- ZrMoSe$_{2}$Te$_{2}$ [P3m1, #156]: rVV10 volume per atom 26 A^3/atom
- In$_{3}$N$_{2}$P [P3m1, #156], +2% uniaxial deformation along [11$\bar{2}$0]: DFT (LDA) density of states N(E) averaged over approximately E$_{F}$ ± 0.4 eV 0.073 states/eV per atom
- W$_{2}$TiMoSe$_{8}$ [P3m1, #156]: r2SCAN+rVV10 (remark: without LO-TO splitting) top zone-centre optical mode 351 cm^-1
- Ge$_{7}$C [Amm2, #38], -0.8% isotropic strain within the (001) plane: SOGGA density of states N(E) averaged over approximately E$_{F}$ ± 0.2 eV 0.132 states/eV per atom, ΔE vs. the undeformed cell 1.094 meV/atom, mean in-plane stress (negative in compression) -1.092 GPa
- calcium tungsten oxide [P2/c, #13]: DD-RSH-CAM theoretical minimum direct energy gap 6.687 eV
- Pt$_{3}$Pd$_{3}$Ag$_{3}$AlIn$_{2}$ [Cmm2, #35]: DFT (LDA) theoretical bandgap 0.0 eV
- ScGaAl$_{2}$N$_{4}$ [Cmmm, #65], +2% isotropic strain within the (100) plane: DFT (r2SCAN) ΔE vs. the undeformed cell 12.83 meV/atom, mean in-plane stress (negative in compression) 10.94 GPa
- KBeP [P$\bar{6}$m2, #187]: DFT (PBEsol) (remark: doubtful) hole effective mass (harmonic mean over directions) 0.450 m₀